| compound | space group | theory | remark | electron band mass [m0] |
|---|---|---|---|---|
| F₁₈GeSn₂Sr₃ | R32 | DFT-r2SCAN | - | 0.72 |
| ZrSn3S7Se | Pm | HSE06+D3 | - | 0.50 |
| MgHg2S3 | Imm2 | optB86b-vdW | - | 0.09 |
| strontium hafnium titanium oxide (Sr₂HfTiO₆) | I4/m | DFT-PBEsol | doubtful | 0.77 |